DFT results

hydroxylated α-cristobalite SiO₂(101) (single silanols, 4.9 OH/nm²), C atom (in C4H9AlO; bonded to 3 H and C; one of 2 alike) of the adsorbed product of the step O-AlMe(OiPr)* + H → O-AlMe(OCMe2)* + H2 (earlier: AlMe2(OiPr) monomer binds at O-H and loses Me as CH4), 0.61 nm⁻² coverage; HSE06 ΔSCF on r2SCAN+rVV10 geometries (remark: not checked against measurements; the product may have lower forms); chemical shift of the C 1s binding energy against C with 3 H and one C as neighbours in the free AlMe2(OiPr) molecule: -0.32 eV